Computed values

LDA run on AuPd2 in Immm, No. 71, under +2.25% shear between [100] and [010] finished: density of states within about 0.2 eV of the Fermi energy = 1.325 states/eV per atom
GLLB-SC run on Ge4SSe3 in Pm, -0.5% uniaxial strain along [001] finished: theoretical Eg (direct) = 1.676 eV
PET-OMat-S (machine-learned potential) run on MnSeTe in P21/c, No. 14 finished: volume = 19.0 Å³/atom
PBEsol run on CsI6RbTe in F-43m, No. 216, under uniaxial strain of +4.5% in the [001] direction, other dimensions fixed finished: theoretical Eg (direct) = 1.511 eV
rev-vdW-DF2 run on SnTaTe4 in P-6m2 finished: E_form = -0.11 eV/atom
SevenNet-0 (machine-learned potential) run on Sr3MgO4 in P4/mmm, on the lattice of Ca3MgO4 finished: B0 = 195 GPa
SevenNet-l3i5 (machine-learned potential) run on BaRuBi2 in I4/mmm finished: shear modulus (VRH average) = 15.32 GPa, E_VRH = 41.24 GPa, elastic tensor component C11 = 83.61 GPa, elastic tensor component C12 = 45.45 GPa, elastic tensor component C13 = 31.12 GPa, elastic tensor component C33 = 46.66 GPa
PBE run on TiTaO4 in P-4m2 finished: density of states within about 0.2 eV of the Fermi energy = 0.717 states/eV per atom, spin polarisation of the electronic states near the Fermi level = 83.90 %, maximum site-projected spin moment = 0.617 μB
PBEsol run on CoCuSi4 in R-3m, No. 166 finished: volume = 13.4 Å³/atom
HSE06@PBE run on AsBGaN in P-6m2, No. 187 finished: theoretical Eg (direct) = 1.218 eV
MACE-MPA-0 (machine-learned potential) run on NSiTaZr in R3m, No. 160 finished: volume = 14.7 Å³/atom
r2SCAN run on Cr2MoN4Zr in P3m1, No. 156 (remark: not the ground state) finished: volume = 10.2 Å³/atom
PBEsol run on MoSb2 in Pnnm, No. 58, same cell size and shape as CrSb2 finished: nearest-neighbor distance averaged over all atoms = 2.644 Å, average nearest-neighbor distance at the 6-coordinate Mo site = 2.651 Å
LDA run on Si2CGe in P3m1 finished: density of states within about 0.2 eV of the Fermi energy = 0.225 states/eV per atom, average vF = 5.450 10⁵ m/s
PBEsol run on B2MnTa in Amm2, No. 38, -0.75% biaxial strain parallel to (010) finished: density of states within about 0.2 eV of the Fermi energy = 0.539 states/eV per atom, average vF = 3.096 10⁵ m/s, spin polarisation of the electronic states near the Fermi level = 34.34 %, maximum site-projected spin moment = 1.625 μB, strain energy per atom = 1.902 meV atom⁻¹, direction-averaged in-plane stress σip (positive for tension) = -3.954 GPa
PBEsol run on ordered Mg0.5Zn0.5O in Cm, No. 8, -1.5% biaxial strain parallel to (001) finished: theoretical band gap = 1.90 eV [experiment: Mg0.5Zn0.5O (alloy): band gap 4.5 eV (film, metastable solid solution)]
MACE-MPA-0 (machine-learned potential) run on vacancy-ordered double perovskite cesium hexachlorostannate finished: longitudinal wave speed cL in a polycrystal = 2.318 km/s, transverse acoustic velocity vT in polycrystalline form = 1.375 km/s, Debye characteristic temperature from elastic data = 139.0 K
PBEsol run on Co9S8 (nonacobalt octasulfide) in Fm-3m, No. 225, +1.5% biaxial strain parallel to (001) finished: density of states within about 0.4 eV of the Fermi energy = 0.471 states/eV per atom
PET-MAD-S 1.6 (machine-learned potential) run on AlInNSb in R3m, No. 160 finished: elastic tensor component C44 = 23.72 GPa, VRH Poisson's ratio = 0.332, longitudinal wave speed cL in a polycrystal = 4.395 km/s, transverse acoustic velocity vT in polycrystalline form = 2.203 km/s, Debye characteristic temperature from elastic data = 264.3 K
PBE run on O4TiV in Cmmm, No. 65 finished: volume = 10.4 Å³/atom
LDA run on Al2O6PbSr in P4/mmm, No. 123, at 2 GPa finished: volume = 10.3 Å³/atom
PET-MAD-S 1.6+D3(BJ) (machine-learned potential) run on Sc2InAl2N5 in C2/m finished: volume = 10.2 Å³/atom
PBE run on SrSnO3 (strontium stannate) in Imma, No. 74 finished: D_calc = 6.149 g/cm^3, nearest-neighbor distance averaged over all atoms = 2.170 Å, a = 5.785 Å, b = 8.148 Å, c-axis lattice parameter = 5.828 Å, average nearest-neighbor distance at the 6-coordinate Sn site = 2.087 Å [experiment: SrSnO3 (perovskite, Pnma): density 6.434 g/cm³ (from unit-cell volume)]
PBE run on NaSScTe in P21/m, No. 11, Pm-type order, 56% pairs of dissimilar atoms finished: ΔE relative to the R3m ordered structure (33% unlike pairs) = -2.250 meV atom⁻¹